[rSCAN] cubic CrTe2 in Pa-3: N(E) within ~0.4 eV of E_F = 0.582 states/eV per atom, largest atomic spin magnetic moment = 3.140 Bohr magnetons